First-principles data

When the (010) face of Cs₂Rb in Fmmm (15.1 Å film) is calculated with PBEsol, the mean distance to the nearest neighbour is 5.035 Å, the distance between the film's outermost nuclei is 11.76 Å and the shortest distance between two atoms is 5.012 Å.

We ran PBEsol on the (001) face of B1 lithium chloride (10.1 Å film) (remark: doubtful) and found that its mean distance to the nearest neighbour is 2.486 Å and its shortest distance between two atoms is 2.439 Å.